Simulation summary

[r2SCAN+rVV10] alpha-cristobalite SiO₂ (101) surface carrying 4.9 × 10¹⁴ single silanols/cm², band of the O-H stretch of weakly hydrogen-bonded OH bonded to Si (one mode per cell) at the reacting site after the step O-SiMe3* + AlMe2(OiPr) → O-AlMe(OiPr)* + SiMe4 (earlier: SiMe3(NMe2) binds at O-H and loses NMe2 as HNMe2), slab model with a cell area of 1.6 nm² (remark: such values missed their lab check in r2SCAN+rVV10; the product may have lower forms; rough for a hydrogen-bonded group): anharmonic wavenumber (Morse estimate) = 3444 cm-1
[r2SCAN+rVV10] a-InGaZnO₄ terminated by OH at an areal density of 6.9 nm⁻², band of the O-H stretch of weakly hydrogen-bonded OH bonded to Ga and W (one mode per cell) at the reacting site before the step O-WF5* + H2O → O-WF4(OH)* + HF (earlier: WF6 binds at O-H and loses F as HF), slab model with a cell area of 1.2 nm² (remark: such values missed their lab check in r2SCAN+rVV10; one small patch, and a learned potential made the glass; rough for a hydrogen-bonded group): anharmonic wavenumber (Morse estimate) = 3448 cm-1
[r2SCAN+rVV10] (0001)-oriented β-Si₃N₄ with 6.0 NH₂ and 6.0 NH surface species per nm², band of the antisymmetric N-H stretch of weakly hydrogen-bonded NH2 bonded to Si (4 modes per cell) at the reacting site before the step Ru(chd)(CO)3 → Ru(chd)(CO)2* + CO (chd = 1,3-cyclohexadiene), slab model with a cell area of 1.5 nm² (remark: such values missed their lab check in r2SCAN+rVV10; rough for a hydrogen-bonded group): anharmonic wavenumber (Morse estimate) = 3441 cm-1